Ag$_2$S$_2$O$_5$ (Imm2); r2SCAN+rVV10; formation energy -0.82 eV per atom
TaV$_4$N$_5$ (P$\bar{6}$m2); r2SCAN meta-GGA; formation energy -1.31 eV per atom
LaTmMn$_2$C$_2$ (P$\bar{4}$m2); r2SCAN meta-GGA; formation energy -0.29 eV per atom
Na$_2$Cu$_3$O$_4$ (C2/m); r2SCAN+U; formation energy -1.08 eV per atom
TaFe4 (I4/mmm); r2SCAN meta-GGA; formation energy -0.01 eV per atom
BeAlAsTe (R3m); r2SCAN+rVV10; formation energy -0.52 eV per atom
LaBi3O6 (P2/c); r2SCAN+rVV10; formation energy -1.93 eV per atom
In$_3$SbS$_4$ (C2/m); r2SCAN+rVV10; formation energy -0.62 eV per atom
Cu$_2$Ga (R$\bar{3}$m), non-spin-polarized; r2SCAN meta-GGA; formation energy -0.06 eV per atom
Mn$_2$Cu$_2$ZnAl (C2/m); r2SCAN meta-GGA; formation energy -0.17 eV per atom
Lu$_2$ZrO$_5$ (P1); r2SCAN meta-GGA; formation energy -3.82 eV per atom
ScGaO$_2$ (P2$_1$/c); r2SCAN meta-GGA; formation energy -2.78 eV per atom
BaV$_3$NS$_4$ (C2/m); r2SCAN meta-GGA; formation energy -1.48 eV per atom
LiPt2Al (P21); r2SCAN meta-GGA; formation energy -0.84 eV per atom
SbTe2 (P-3), no spin; r2SCAN+rVV10; formation energy -0.07 eV per atom
Cs$_6$Te$_2$S (P$\bar{3}$1m); r2SCAN+rVV10; formation energy -1.11 eV per atom
Co$_2$Hf$_2$NbN$_5$ (Cmc2$_1$); r2SCAN meta-GGA; formation energy -1.06 eV per atom
MnAgAl$_2$ (P4/mmm); r2SCAN meta-GGA; formation energy -0.19 eV per atom
ZnSc$_2$S$_4$ (Imma); r2SCAN meta-GGA; formation energy -1.82 eV per atom
Sr2HfS3 (P63/mmc); r2SCAN+rVV10; formation energy -2.01 eV per atom
Na$_2$VCoH$_6$ (Fm$\bar{3}$m); r2SCAN+rVV10; formation energy -0.19 eV per atom
Cu$_2$Pd$_3$Te$_4$ (Fd$\bar{3}$m); r2SCAN+rVV10; formation energy -0.17 eV per atom
BaCa2MnPHF4 (P4/nmm); r2SCAN meta-GGA; formation energy -2.88 eV per atom
SrFe$_2$Si$_2$ (I4/mmm); DFT (PBEsol); formation energy -0.42 eV per atom